Calculated properties

RPBE gives a (0001)-oriented trigonal calcium magnesium antimonide CaMg2Sb2 surface [#164] (22.7 Å film) an ionization energy of 3.8 eV.

PBEsol gives a (10-11)-oriented ilmenite-type NaNbO3 surface (13.3 Å film) an ionization energy of 6.5 eV.

PBE predicts that a (11-20)-oriented trigonal Sn3Ge2Si surface [#156] (4.3 Å film, hydrogen-capped) has an ionization energy of 5.1 eV.

PBE+U gives the (100) surface of TiO2(B) [C2/m] (17.3 Å film) an ionization energy of 7.2 eV. When TiO2 (phase not stated) is measured, the ionisation energy is 7.3 eV.

PBE+D3(BJ) predicts that a (10-10)-oriented layered hexagonal AlN surface [#194] (14.3 Å film) has an ionization energy of 4.6 eV. As measured, AlN (P63mc) has an ionisation energy of 9.5 eV (air-exposed epitaxial film, unchanged after sputter and anneal, synchrotron ARUPS).

r2SCAN gives a (110)-oriented tetragonal SiO2 surface [#82] (18.8 Å film) an ionization energy of 8.5 eV. As measured, SiO2 (amorphous) has an ionisation energy of 9.4 eV.

PBE gives the (010) surface of Sn3Ge3SeS2Te3 [Cm] (18.6 Å film) an ionization energy of 4.5 eV.

PBE+D3(BJ) gives a (11-20)-oriented trigonal In3PAsSb surface [#156] (4.4 Å film) an ionization energy of 5.0 eV.